First-principles data

crystal; space group; functional; result
PtPdBa2H8; No. 12; HSE; mean electron effective mass 0.36 electron masses
CdSrCs2Cl6; No. 225; HSE; volume 33.0 Å³ per atom